Computed values

Q: What does r²SCAN give for monoclinic K2Ge2H4ICl (space group Pm)?
A: The mean radius of the first coordination shell around the hydrogen site is 1.603 Å.